ordered GaAs0.25Sb0.75 (space group No. 25) by DFT (r2SCAN) => lattice parameter along the a axis 4.261 Å, length of lattice vector b 8.524 Å, c 5.996 Å, density ρ 5.482 g/cc, average nearest-neighbor distance ⟨dNN⟩ 2.561 Å
N4Nb2TaTi (space group No. 156), at the lattice parameters of TaNb2VN4 by DFT (r2SCAN) => average nearest-neighbor distance ⟨dNN⟩ 2.183 Å, Ti-site bond length averaged over the 6 nearest neighbours 2.161 Å
BaVO2 (space group R-3m) by hybrid DFT (HSE06) (remark: not the ground state) => frequency of the lowest Γ-point optical mode (negative values denote imaginary frequencies) 116.5 1/cm
C4TiW3 (space group No. 38) by DFT-PBEsol => intrinsic resistivity at 300 K 48.1 μΩ-cm
F6LuRh (space group No. 148) by DFT (r2SCAN) (remark: doubtful) => average electron effective mass 1.92 m_e
Hf2S5SeTi (space group No. 8), +4.5% [100] uniaxial strain, lateral dimensions fixed by HSE06+D3(BJ) => computed bandgap energy 1.11 eV
AsC2Lu4Sb (space group No. 187) by DFT-PBEsol => elastic stiffness c33 203.0 GPa, elastic stiffness c44 68.80 GPa, Poisson's ratio νH in the Hill approximation 0.255, longitudinal sound speed in the polycrystalline material 4.205 km s⁻¹, aggregate shear-wave velocity VS 2.411 km s⁻¹, elastic-constant Debye temperature TD 300.1 K
GePt2SiTi2 (space group No. 160) by vdW-DF-cx => atomic volume 17.2 A^3/atom
HfIr2In (space group P4/mmm) by hybrid DFT (HSE06) => computed bandgap energy 0.00 eV
AgInMg (space group No. 216) by DFT-PBEsol => K0 59 GPa
CdPbSSe (space group No. 156) by DFT-PBEsol => hole effective mass (harmonic mean over directions) 0.949 m_e
MgSSeZn (space group No. 160), (10-10)-plane biaxial strain: -2.4% by PET-OMat-S+D3(BJ) (machine-learned potential) => atomic volume 21.9 A^3/atom